DFT results

With r2SCAN meta-GGA, we obtain for Dy3CrO6 (space group R-3, No. 148) a lowest zone-center optical phonon frequency of 93 cm⁻¹.

Calculations on Al32Si15CTe16 (space group P-4) with HSEsol yield an average volume per atom of 25.3 Å3/atom.

Calculations on the (105) face of Sr3Au4Ga4 (space group Immm, No. 71) with r2SCAN meta-GGA yield a specific surface energy of 0.79 J/m².

With r2SCAN meta-GGA, we obtain for RbZr2(AsO4)3 (space group R-3c) a crystallographic density Dx of 3.83 g/cm3, a formation energy with respect to competing phases of -40 meV/atom and a cohesive energy (E_coh) of 5.33 eV/atom.

With the study of adsorption in HSE06 (starting from r2SCAN's structures), we obtain for the (10-1) face of Zr5TaC6 (space group C2/m, No. 12) a HSE06 adsorption energy of CO of -1.45 eV.

Calculations on the (11-4) face of Co2AuTe4 (space group C2/m, No. 12) (spin-restricted) with r2SCAN+rVV10 yield a specific surface energy of 0.55 J/m².

Calculations on the (120) face of Ta9O21(PO4) (space group I-4, No. 82) with r2SCAN+rVV10 (remark: about 2.4 eV less on a face of like energy; a learned potential puts a cut that couldn't be used 0.17 J/m² lower) yield a semi-local DFT electron affinity (EA) of 4.95 eV and an ionisation potential from a semi-local functional of 8.27 eV.

With r2SCANh, we obtain for Mg4Ga8TiSn3N16 (space group I-4m2, No. 119) an average volume per atom of 12.3 Å3/atom.